First-principles data

A substitutional Ga impurity at the Zr site neighboring a substitutional Si impurity at the Zr site (Ga_Zr–Si_Zr) in monoclinic ZrO2 (No. 14) (in the q = -1 charge state) was studied in DFT-r2SCAN (remark: such values missed their lab check, which had only other elements), where its Zr 3d EB(defective) − EB(pristine) in the initial-state picture for an atom 3.1 Å from the defect centre equals 0.01 eV, its Zr 3d EB(defective) − EB(pristine) in the initial-state picture for an atom 4.0 Å from the defect centre equals -0.29 eV, its Zr 3d EB(defective) − EB(pristine) in the initial-state picture for an atom 4.6 Å from the defect centre equals -0.38 eV, its Zr 3d EB(defective) − EB(pristine) in the initial-state picture for an atom 5.0 Å from the defect centre equals -0.37 eV and its Zr 3d EB(defective) − EB(pristine) in the initial-state picture for an atom 5.3 Å from the defect centre equals -0.39 eV.
Within r2SCAN-D4//ωB97X-D3(BJ), the gas-phase dissociative ionization e⁻ + Si(NMe2)2(OH) → Si(NMe2)(OH) + NMe2⁺ (rearranged) + 2 e⁻ (remark: not checked against measurements) is found to have a 0 K thermochemical threshold energy of 7.89 eV.
Within rev-vdW-DF2, NH2 adsorbed on bare Re(0001) (coverage 0.95 per nm², intact) (remark: the same calculation in r2SCAN+rVV10 missed its lab check) is found to have a ΔE_ads (negative means binding) of -3.38 eV.
Zn on Al's site next to a vacancy of N in wurtzite AlN (P63mc) (charge +1, spin 1/2, about Cs symmetry, nucleus: Zn with 3 N at 1.95 to 1.97 Å, part of the defect, 3.38 Å from the atom with the most spin) was studied in r2SCAN on HSE06 geometries, where its ⁶⁷Zn electric quadrupole coupling e²qQ/h equals 60.4 MHz and its atomic spin population (Voronoi partitioning) equals 0.120 electrons.
Within DFT-r2SCAN, a Ga atom (bonded to 4 O; 2.73 Å from the defect) at an O vacancy (charge +2; the missing O was bonded to 3 Ga; nearest metals Ga at 2.7 Å, Ga at 2.7 Å, Ga at 3.3 Å, Zn at 3.3 Å and Ga at 3.3 Å) in Ga-Zn-O in the amorphous phase (Ga:Zn at. ratio 2:1) (remark: such values missed their lab check; a learned potential made the glass) is found to have a quadrupole interaction constant C_Q of the ⁷¹Ga nucleus of 31.4 MHz and an asymmetry parameter of the nuclear quadrupole interaction of 0.65.
Sc/Mo co-doped orthorhombic Pbcn Hf0.5Zr0.5O2 with 12.5% Sc and 6.25% Mo on the cation sites (fully relaxed, single Hf13Zr13Sc4Mo2O64 SQS) was studied in DFT-r2SCAN (remark: not checked against measurements), where its min(apc, bpc, cpc) equals 4.921 Å, its median of the three pseudocubic lattice parameters equals 5.212 Å and its longest pseudocubic lattice parameter equals 5.734 Å.
the reaction Cu(hfac)(vtms)(g) + 11/6 [AlH(CH3)2]3(g) → CuAl2(s) + AlH2(hfac)(g) + 5/2 Al(CH3)3(g) + vtms(g) + 7/2 CH4(g) (hfac: hexafluoroacetylacetonate, vtms: vinyltrimethylsilane, SiC5H12) was studied in ωB97M(2) with measured sublimation enthalpies and rev-vdW-DF2's formation energy of the solid (remark: the same calculation in ωB97M-V missed its lab check), where its change in enthalpy on reaction, ΔH, at 298 K equals -1.03 eV.
A substitutional N impurity at the O site neighboring a substitutional S impurity at the O site (N_O–S_O) in monoclinic HfO2 (charge 0, spin 1/2, on the O site with 4 Hf at a mean 2.20 Å and the O site with 3 Hf at a mean 2.08 Å, about C1 symmetry, nucleus: O with 4 Hf at 2.14 to 2.30 Å, 5.36 Å from the atom with the most spin) was studied in r2SCAN on HSE06 geometries (remark: this charge is never the stable one), where its atomic spin population (Voronoi partitioning) equals 0.017 electrons.